## Cd₂Hg₄Se₅S (Cm)
HSE results
remark: doubtful: it includes the strain energy of another functional's geometry
E_mix (ref. CdHg₂S₃ and CdHg₂Se₃, both Cmc21): -0.287 meV per atom